Calculated properties

Q: What does RPBE//rev-vdW-DF2 give for NH(ads) → H(ads) + N(ads) on Mo(110) at 12.5 nm⁻² NH precoverage (lateral cell area: 1.12 nm²) (remark: the layer rearranges into a higher form than its reference, and a lower one may exist)?
A: The activation energy (Ea) relative to the adsorbed reactant state is 1.41 eV.